Crystal	System	Theory	Remark	Ta 4f7/2 core-level shift with respect to the substrate line [eV]
bare θ-TaN(0001), ending in Ta	surface Ta atom (bonded to 3 N, and to F and Mo of the adsorbate; 0.1 Å above the adsorbate-free surface's top heavy atom) beside reacted MoF6 (split into F4Mo (on Ta) and 2 × F (on Ta)), coverage 1.12 per nm²	PBEsol ΔSCF on r2SCAN+rVV10 geometries	its lab check passed, but had no case like this; the surface is metastable, as it has a lower form; other products may be lower	-0.45